Computed values

Ga3AlAs3Sb (Pm), Cd substituting for Al, 1 in 4 by DFT-PBEsol (remark: doubtful) → substitution energy 1.00 eV
ordered AgCl0.5Br0.5 (Imma), Pb atom occupying an Ag lattice site (Pb_Ag) (next to 2 Br and 4 Cl), 1 of 16 replaced by PET-OMat-S (machine-learned potential) → substitution energy -0.52 eV
PbSnSe2Te (R3m), Sb substituting for Te, 1 in 7 by optB88-vdW (remark: doubtful: it includes the strain energy of another functional's geometry) → substitution energy 0.77 eV
NiAs-type TeZr (P63/mmc), Pb atom occupying a Zr lattice site (Pb_Zr), 1 of 18 replaced by revPBE (remark: doubtful: it includes the strain energy of another functional's geometry) → substitution energy 2.43 eV
ordered Cd0.5Hg0.5Te (P3m1), Au atom occupying a Hg lattice site (Au_Hg), 1 of 9 replaced by DFT-PBE (remark: doubtful: it includes the strain energy of another functional's geometry) → substitution energy 1.30 eV
ordered ZnSe0.2Te0.8 (R3m), Ag atom occupying a Zn lattice site (Ag_Zn) (site 1 of 5), 1 of 20 replaced by DFT-PBEsol → substitution energy 1.17 eV
cubic O3SrTi, Bi atom occupying a Sr lattice site (Bi_Sr), 1 of 8 replaced by rSCAN (remark: doubtful: it includes the strain energy of another functional's geometry) → substitution energy 6.20 eV
wurtzite BeTe (P63mc), Bi atom occupying a Te lattice site (Bi_Te), 1 of 18 replaced by PET-OMAD-S (machine-learned potential) → substitution energy 2.17 eV
ordered PtTe1.75S0.25 (P3), Se atom occupying a Te lattice site (Se_Te) (site 2 of 3), 1 of 21 replaced by PET-MAD-S 1.6 (machine-learned potential) (remark: doubtful: it includes the strain energy of another functional's geometry) → substitution energy 0.07 eV
SbBN2 (P-3m1), C substituting for N (next to 3 Sb), 1 in 16 by rev-vdW-DF2 → substitution energy 3.39 eV
ordered In0.5Ga0.5Se0.75Te0.25 (P3m1), Si atom occupying a Ga lattice site (Si_Ga) (site 2 of 2), 1 of 8 replaced by MACE-MPA-0+D3(BJ) (machine-learned potential) → substitution energy 0.91 eV
TiPd2Te4Se2 (P3m1), P substituting for Te (site 1 of 4), 1 in 16 by PBE+D3(BJ) → substitution energy 0.59 eV
Ge2Si (P3m1), As atom occupying a Si lattice site (As_Si) (site 3 of 4), 1 of 12 replaced by DFT (LDA) (remark: doubtful: it includes the strain energy of another functional's geometry) → substitution energy 0.57 eV
stannite CdCu2Se4Sn, Sb atom occupying a Sn lattice site (Sb_Sn), 1 of 4 replaced by MACE-MPA-0 (machine-learned potential) → substitution energy 0.89 eV
ordered HgTe0.75Se0.25 (P-43m), S atom occupying a Se lattice site (S_Se), 1 of 4 replaced by PET-OMAD-S (machine-learned potential) → substitution energy 0.10 eV
orthorhombic BCr, O atom occupying a B lattice site (O_B), 1 of 12 replaced by DFT-PBEsol → substitution energy 0.73 eV
CrN2Ti (R-3m), W atom occupying a Ti lattice site (W_Ti), 1 of 7 replaced by DFT-r2SCAN → substitution energy 4.25 eV
C2HfSi (P3m1), As atom occupying a C lattice site (As_C) (next to 1 Si), 1 of 16 replaced by PET-OMat-S (machine-learned potential) → substitution energy 2.67 eV
tetragonal SrHfO3 (I4/mcm), Bi substituting for Sr, 1 in 8 by PET-OMat-S (machine-learned potential) → substitution energy 5.66 eV
ordered Ge1.5Si1.5N4 (R3), In atom occupying a Ge lattice site (In_Ge), 1 of 6 replaced by PBE+D3 (remark: doubtful: it includes the strain energy of another functional's geometry) → substitution energy 2.43 eV
Cu3Sn (P63/mmc), Bi atom occupying a Sn lattice site (Bi_Sn), 1 of 6 replaced by DFT-PBEsol → substitution energy 0.91 eV
ordered Al0.25Ga0.75As (Pm-3m), Hg atom occupying an Al lattice site (Hg_Al), 1 of 4 replaced by DFT-PBE (remark: doubtful: it includes the strain energy of another functional's geometry) → substitution energy 0.33 eV
O6TeW (R-3), Nb atom occupying a W lattice site (Nb_W), 1 in every 4, with +1% equibiaxial strain parallel to (0001) in the ordered crystal's frame by PW91 (remark: doubtful: it includes the strain energy of another functional's geometry) → substitution energy 0.22 eV
CMo3P2 (R32), B atom occupying a C lattice site (B_C), 1 of 4 replaced by DFT-PBEsol → substitution energy -0.94 eV